Calculated properties

## surface reaction CH3CCH2N(CH3)CH3_ads → CH3CCHN(CH3)CH3_ads + H_ads on NiAl(110), Al/Ni termination
harmonic transition-state theory on optB88-vdW//rev-vdW-DF2 results
remark: the same calculation in rev-vdW-DF2 missed its lab check on barriers
log10 of the forward rate constant in s⁻¹ (200 °C): 7.5
log10 of the forward rate constant in s⁻¹ (300 °C): 8.5
log10 of the forward rate constant in s⁻¹ (400 °C): 9.3
log10 of the backward rate constant in s⁻¹ (300 °C, per site at unit coverages): 6.4

## step in which adsorbed CHCHCHCHC(C)O and adsorbed O react to give adsorbed CCHCHCHC(C)O and adsorbed OH on Ir(211)
harmonic transition-state theory on r2SCAN+rVV10//rev-vdW-DF2 results
remark: the same calculation in rev-vdW-DF2 missed its lab check on barriers; a much lower path may exist
log10 of the forward rate constant in s⁻¹ (200 °C, per site at unit coverages): -8.7
log10 of the forward rate constant in s⁻¹ (300 °C, per site at unit coverages): -4.9
log10 of the forward rate constant in s⁻¹ (400 °C, per site at unit coverages): -2.3
log10 of the backward rate constant in s⁻¹ (300 °C, per site at unit coverages): -3.0

## Ni(111) surface reaction H* + ZnCl* → HCl* + Zn*
harmonic transition-state theory on RPBE//rev-vdW-DF2 results
remark: no saddle was found on the path
log10 of the forward rate constant in s⁻¹ (200 °C, per site at unit coverages): -3.3
log10 of the forward rate constant in s⁻¹ (300 °C, per site at unit coverages): -0.1
log10 of the forward rate constant in s⁻¹ (400 °C, per site at unit coverages): 2.2
log10 of the backward rate constant in s⁻¹ (300 °C, per site at unit coverages): 13.1

## reaction Ru(Me-amd)2* + O* → Ru(CH3NC(CH3)NCH2)(Me-amd)* + OH* on Ru(0001), Me-amd: N,N'-dimethylacetamidinate
harmonic transition-state theory on optB88-vdW//rev-vdW-DF2 results
remark: the same calculation in rev-vdW-DF2 missed its lab check on barriers
log10 of the forward rate constant in s⁻¹ (200 °C, per site at unit coverages): -2.3
log10 of the forward rate constant in s⁻¹ (300 °C, per site at unit coverages): 0.4
log10 of the forward rate constant in s⁻¹ (400 °C, per site at unit coverages): 2.2
log10 of the backward rate constant in s⁻¹ (300 °C, per site at unit coverages): 2.8